DFT results

LDA gives Heusler TiFe$_{2}$Si(110) surface (8.0 Å film) (remark: doubtful: it includes the strain energy of another functional's geometry) a surface energy per unit area of 3.1 J m⁻². GAM gives the (010) surface of Y6P5As [C2/m] (11.9 Å film) (remark: doubtful: it includes the strain energy of another functional's geometry) a surface energy per unit area of 1.4 J m⁻².